DFT results

At the rSCAN level, CsIBr6 (R-3) shows a formation enthalpy of -0.65 eV atom⁻¹.